Calculations on an O atom (neighbours Ga at 1.90 Å (which has 5 O), In at 2.13 Å (5 O), In at 2.14 Å (6 O), In at 2.38 Å (7 O)) in amorphous indium-gallium oxide (1:1 In:Ga) (undefected host, quenched structure no. 8, broadening width 1 eV, energies corrected to reproduce the experimental peak in ZnO) with r²SCAN with half a core hole (remark: such values missed their lab check; a learned potential made the glass) yield an onset of the O K-edge absorption (where the cross-section reaches 0.25 Mb) of 531.89 eV, a centroid of the O K-edge absorption (over 528 to 548 eV) of 538.81 eV, a peak energy of the O K-edge absorption (1st of 2 peaks) of 533.9 eV and a peak energy of the O K-edge absorption (2nd of 2 peaks) of 539.3 eV. Calculations on the band of the symmetric stretch of H bonded to Ge and Si (one mode per cell) at the reacting site after the step Ge2H6(g) → Ge2H5* + H* (at the two atoms of one dimer (bare Si and bare Ge)) on clean Si(001)-2×1 (2.4 nm² cell) with GGA-PBEsol (remark: not checked against measurements; the product may have lower forms) yield an infrared intensity (per cell, field normal to the surface) of 3.1 km/mol. With PBEsol ΔSCF on r²SCAN+rVV10 geometries, we obtain for a surface Mo atom (bonded to 10 Mo, and to 2 C and Ru of the adsorbate; 0.2 Å above the adsorbate-free surface's top heavy atom) beside intact adsorbed RuCp2 on clean Mo(110) (areal coverage of 0.89 per square nanometer) (remark: its lab check passed, but had no case like this; partly dissociated, with a bond stretched by over 18%) a core-level Mo 3d5/2 binding energy (from the Fermi level, calibrated to one measured line) of 228.07 eV and a core-level Mo 3d5/2 binding-energy shift (relative to the substrate's own line) of 0.17 eV. With HSE06 on r²SCAN geometries, we obtain for a Zn atom (with a share of the trapped electrons; neighbours O at 2.01, 2.07 and 2.16 Å; nearest metal Zn at 2.44 Å; 1.72 Å from the defect) at an O vacancy (charge 0; the missing O was bonded to 4 Zn; nearest metals Zn at 1.5 Å, Zn at 1.7 Å, Zn at 2.4 Å, Zn at 2.9 Å and Zn at 3.0 Å) in amorphous Ga-Zn oxide (Ga:Zn = 1:5) (remark: such values missed their lab check; a learned potential made the glass; includes a lasting rearrangement of the glass) a quadrupole coupling C_Q of ⁶⁷Zn of 17.7 MHz and a field-gradient asymmetry η of 0.87.